Computed values

compound; space group; functional; elastic Debye temperature [K]
Ba1 O8 Sn1 V2; P-3m1, trigonal; WC; 314.6
Cd2CuC10N4O8H14Cl4; P-1, triclinic; DFT-r2SCAN; 257.2